DFT results

According to rev-vdW-DF2, CHNH adsorbed on Ir(111) has a shortest bond from adsorbate C to surface Ir of 1.99 Å, a shortest bond from adsorbate N to surface Ir of 2.05 Å, a C-H bond length within the adsorbate of 1.10 Å, a C-N bond length within the adsorbate of 1.30 Å and a N-H bond length within the adsorbate of 1.02 Å.